DFT results

The (110) surface of V2Mo (space group I4/mmm) (6.4 Å film) was studied in LDA, where its density of states within about 0.2 eV of the Fermi energy equals 1.353 states/eV per atom.

A neutral H interstitial in Sb3O4Cl (space group P2/c) (32-atom cell) was studied in PBEsol, where its calculated HOMO-LUMO gap equals 0.000 eV.

MgSc2Zn (space group P4/mmm) was studied in r²SCAN, where its lattice parameter a equals 3.395 Å and its cell parameter along the c axis equals 7.275 Å.

WPt6Ni (space group P4/mmm) was studied in HSE06, where its density of states within about 0.4 eV of the Fermi energy equals 0.465 states/eV per atom, its spin polarization near the Fermi level equals -16.22 % and its largest atomic spin magnetic moment equals 1.035 μ_B.

La2Y6Ag3Au (space group I4mm) was studied in PBEsol, where its B_0 equals 52 GPa.

Within PBEsol, Co5GaAl4 (space group P4/mmm) is found to have a second-order elastic constant C33 of 303.7 GPa, a second-order elastic constant C44 of 147.3 GPa, a Poisson's ratio ν_H in the Hill approximation of 0.255, a v_L (polycrystal) of 7.083 km s⁻¹, a shear sound speed (polycrystalline) of 4.063 km s⁻¹ and a Debye temperature (elastic) of 599.1 K.

Within rVV10, Ca3Al2Si2 (space group Immm) is found to have a density of states within about 0.2 eV of the Fermi energy of 0.283 states/eV per atom.

MgHg4Se5 (space group I-4m2) was studied in PET-MAD-S 1.6+D3(BJ) (machine-learned potential), where its lowest zone-centre optic mode frequency (negative when imaginary) equals 17.21 1/cm.

the CaTi2Ga4 (100) surface (space group I4/mmm) (10.2 Å thin film) was studied in SCAN+rVV10, where its density of states within about 0.2 eV of the Fermi energy equals 0.732 states/eV per atom.

Within SevenNet-l3i5 (machine-learned potential), Hf substituting for Ta in TaB (space group Cmcm) (1 in 14) is found to have a substitution energy of 0.1 eV.

the MgRh2Zn3 (010) surface (space group P21/m) (6.0 Å thin film) was studied in AM05, where its density of states within about 0.2 eV of the Fermi energy equals 0.407 states/eV per atom.

Fe8Zn (space group I4/mmm) was studied in PBEsol+DMFT, where its max. long-lived d moment (PM state) equals 1.830 μ_B and its highest instantaneous on-site magnetic moment of the d electrons equals 2.357 μ_B.